{"formula": "C9H12N4O4S", "sg": "P-1", "xc": "r2SCAN+rVV10", "ΔEf [eV/atom]": -0.32}
{"formula": "potassium yttrium sulfate", "sg": "P-3, trigonal", "xc": "r2SCAN meta-GGA", "ΔEf [eV/atom]": -2.25}
{"formula": "NaCuScTe3", "sg": "P21/m, monoclinic", "xc": "r2SCAN+rVV10", "ΔEf [eV/atom]": -0.92}
{"formula": "TiTaNbIr", "sg": "F-43m", "xc": "r2SCAN meta-GGA", "ΔEf [eV/atom]": -0.52}